Simulation summary

## CaNi5Ga7 in Imm2
r2SCAN meta-GGA results
average Bader volume of Ca: 12.2 Å^3
average Bader volume of Ni: 13.2 Å^3
average Bader volume of Ga: 14.6 Å^3

## Ag3Zn13 in Amm2
r2SCAN meta-GGA results
average Bader volume of Ag: 17.6 Å^3
average Bader volume of Zn: 14.1 Å^3

## La4Ge5Si2 in P2/m
r2SCAN meta-GGA results
average Bader volume of La: 23.3 Å^3
average Bader volume of Ge: 25.1 Å^3
average Bader volume of Si: 21.9 Å^3

## CaMnO(BO3) in Pnma
r²SCAN+U results
average Bader volume of Ca: 12.1 Å^3
average Bader volume of Mn: 7.9 Å^3
average Bader volume of B: 1.6 Å^3
average Bader volume of O: 13.7 Å^3